{"formula": "the reaction Ru(C6H6)(chd)* → Ru(C6H6)* + chd* on Ru(10-15) precovered with 1.2 chd per nm²", "case": "1.69 nm² cell, chd: 1,3-cyclohexadiene", "xc": "harmonic transition-state theory on RPBE//rev-vdW-DF2", "remark": "an adsorbate's ring lies on the surface, and has nearly left its metal; DFT didn't follow the whole path; may be too fast, as any rise to the separated fragments isn't counted", "decadic logarithm of the forward rate coefficient in s⁻¹ at 200 °C": 9.7, "decadic logarithm of the forward rate coefficient in s⁻¹ at 300 °C": 10.2, "decadic logarithm of the forward rate coefficient in s⁻¹ at 400 °C": 10.5}
{"formula": "reaction AlH3(N(CH3)3)* → AlH3* + N(CH3)3* on Mo(110) precovered with 3.6 N(CH3)2 per nm²", "case": "1.12 nm² cell", "xc": "harmonic transition-state theory on optB88-vdW//rev-vdW-DF2", "remark": "the same calculation in rev-vdW-DF2 missed its lab check on clean surfaces' barriers; the layer rearranges into a higher form than its reference, and a lower one may exist; it may split as it lands; no saddle, and the path may rise further; may be too fast, as any rise to the separated fragments isn't counted", "decadic logarithm of the forward rate coefficient in s⁻¹ at 200 °C": -3.1, "decadic logarithm of the forward rate coefficient in s⁻¹ at 300 °C": 0.0, "decadic logarithm of the forward rate coefficient in s⁻¹ at 400 °C": 2.2}
{"formula": "the reaction MoF3* → MoF2* + F* on Mo/Si-terminated tetragonal MoSi2(110)", "xc": "harmonic transition-state theory on r2SCAN+rVV10//rev-vdW-DF2", "remark": "the same calculation in rev-vdW-DF2 missed its lab check on barriers", "decadic logarithm of the forward rate coefficient in s⁻¹ at 200 °C": 3.2, "decadic logarithm of the forward rate coefficient in s⁻¹ at 300 °C": 4.8, "decadic logarithm of the forward rate coefficient in s⁻¹ at 400 °C": 5.9, "common logarithm of the rate constant of the back reaction in s⁻¹ per site, at 300 °C and unit coverages": 7.1}
{"formula": "the reaction CH3CHCH* → CH3CCH* + H* on Al-terminated NiAl(100)", "xc": "harmonic transition-state theory on optB88-vdW//rev-vdW-DF2", "remark": "the same calculation in rev-vdW-DF2 missed its lab check on barriers", "decadic logarithm of the forward rate coefficient in s⁻¹ at 200 °C": 10.2, "decadic logarithm of the forward rate coefficient in s⁻¹ at 300 °C": 10.7, "decadic logarithm of the forward rate coefficient in s⁻¹ at 400 °C": 11.1, "common logarithm of the rate constant of the back reaction in s⁻¹ per site, at 300 °C and unit coverages": 6.0}
{"formula": "reaction Mo(CH3NCH2)(N(CH3)2)* → Mo(N(CH3)2)* + CH3NCH2* on Si-terminated Mo3Si(110) precovered with 14.8 Si per nm²", "case": "1.35 nm² cell", "xc": "harmonic transition-state theory on RPBE//rev-vdW-DF2", "remark": "the surface itself rearranges; the layer has a lower arrangement that the search missed; the saddle has no imaginary mode on a rigid slab", "decadic logarithm of the forward rate coefficient in s⁻¹ at 200 °C": 9.0, "decadic logarithm of the forward rate coefficient in s⁻¹ at 300 °C": 9.7, "decadic logarithm of the forward rate coefficient in s⁻¹ at 400 °C": 10.2, "common logarithm of the rate constant of the back reaction in s⁻¹ per site, at 300 °C and unit coverages": 0.8}
{"formula": "reaction Ni(tmeda)Cl* + Al(CH3)3Cl* → Ni(tmeda)(CH3)Cl* + Al(CH3)2Cl* on Al-terminated Ni2Al3(10-11)", "case": "tmeda: tetramethylethylenediamine", "xc": "harmonic transition-state theory on r2SCAN+rVV10//rev-vdW-DF2", "remark": "the same calculation in rev-vdW-DF2 missed its lab check on barriers", "log10 of the site-normalized forward rate constant in s⁻¹ at unit coverages, 200 °C": -0.8, "log10 of the site-normalized forward rate constant in s⁻¹ at unit coverages, 300 °C": 1.5, "log10 of the site-normalized forward rate constant in s⁻¹ at unit coverages, 400 °C": 3.2}
{"formula": "decomposition of SiCl₄* to SiCl₃* + Cl* over Co/Si-terminated CoSi(100) in the presence of coadsorbed CO (3.4 nm⁻²)", "case": "1.17 nm² cell", "xc": "harmonic transition-state theory on RPBE//rev-vdW-DF2", "remark": "DFT didn't follow the whole path; may be too fast, as any rise to the separated fragments isn't counted; the reactant is unbound in this method, so this means little", "decadic logarithm of the forward rate coefficient in s⁻¹ at 200 °C": 5.1, "decadic logarithm of the forward rate coefficient in s⁻¹ at 300 °C": 6.4, "decadic logarithm of the forward rate coefficient in s⁻¹ at 400 °C": 7.3}
{"formula": "the reaction Hf(cyclo[CCHCHCHCH])CpCl2* → HfCpCl2* + cyclo[CCHCHCHCH]* on Hf/N-terminated HfN(100)", "xc": "harmonic transition-state theory on r2SCAN+rVV10//rev-vdW-DF2", "remark": "the same calculation in rev-vdW-DF2 missed its lab check on barriers; the saddle is mainly another motion than the bond's breaking", "decadic logarithm of the forward rate coefficient in s⁻¹ at 200 °C": -1.1, "decadic logarithm of the forward rate coefficient in s⁻¹ at 300 °C": 1.3, "decadic logarithm of the forward rate coefficient in s⁻¹ at 400 °C": 3.1, "common logarithm of the rate constant of the back reaction in s⁻¹ per site, at 300 °C and unit coverages": 4.5}
{"formula": "the reaction Ir(EtCp)(chd)* → Ir(EtCp)* + chd* on Ir(211) precovered with 5.5 H per nm²", "case": "1.82 nm² cell, chd: 1,3-cyclohexadiene", "xc": "harmonic transition-state theory on optB88-vdW//rev-vdW-DF2", "remark": "the same calculation in rev-vdW-DF2 missed its lab check on clean surfaces' barriers; an adsorbate's ring lies on the surface, and has nearly left its metal; DFT didn't follow the whole path; the saddle is mainly another motion than the bond's breaking; may be too fast, as any rise to the separated fragments isn't counted", "decadic logarithm of the forward rate coefficient in s⁻¹ at 200 °C": -1.1, "decadic logarithm of the forward rate coefficient in s⁻¹ at 300 °C": 1.5, "decadic logarithm of the forward rate coefficient in s⁻¹ at 400 °C": 3.3}
{"formula": "adsorbed Si₂H₆ → adsorbed SiH₃SiH₂ + adsorbed H on Rh(111) bearing 2.5 Me-amd ligands per nm²", "case": "1.57 nm² cell, Me-amd: N,N'-dimethylacetamidinate", "xc": "harmonic transition-state theory on r2SCAN+rVV10//rev-vdW-DF2", "remark": "the same calculation in rev-vdW-DF2 missed its lab check on clean surfaces' barriers; it may split as it lands; the saddle has no imaginary mode on a rigid slab; the saddle is mainly another motion than the bond's breaking; the slab's lower magnetic state isn't used; further bonds break past the saddle", "decadic logarithm of the forward rate coefficient in s⁻¹ at 200 °C": 10.0, "decadic logarithm of the forward rate coefficient in s⁻¹ at 300 °C": 10.3, "decadic logarithm of the forward rate coefficient in s⁻¹ at 400 °C": 10.4}
{"formula": "formation of Ir(CO)₃* and Cl* from IrCl(CO)₃* on the Al/Ir-terminated IrAl(110) slab with H preadsorbed at an areal density of 7.8 nm⁻²", "case": "1.02 nm² cell", "xc": "harmonic transition-state theory on r2SCAN+rVV10//rev-vdW-DF2", "remark": "the same calculation in rev-vdW-DF2 missed its lab check on clean surfaces' barriers; a bond is so stretched that an adsorbate may be little more than its pieces; an adsorbed state may be short-lived; may be too fast, as any rise to the separated fragments isn't counted", "decadic logarithm of the forward rate coefficient in s⁻¹ at 200 °C": 9.6, "decadic logarithm of the forward rate coefficient in s⁻¹ at 300 °C": 10.1, "decadic logarithm of the forward rate coefficient in s⁻¹ at 400 °C": 10.5}
{"formula": "CH₂N(ads) → CH₂(ads) + N(ads) on Al-terminated D023-ZrAl₃(110)", "xc": "harmonic transition-state theory on r2SCAN+rVV10//rev-vdW-DF2", "remark": "the same calculation in rev-vdW-DF2 missed its lab check on barriers", "decadic logarithm of the forward rate coefficient in s⁻¹ at 200 °C": -1.2, "decadic logarithm of the forward rate coefficient in s⁻¹ at 300 °C": 1.3, "decadic logarithm of the forward rate coefficient in s⁻¹ at 400 °C": 3.1, "common logarithm of the rate constant of the back reaction in s⁻¹ per site, at 300 °C and unit coverages": -5.9}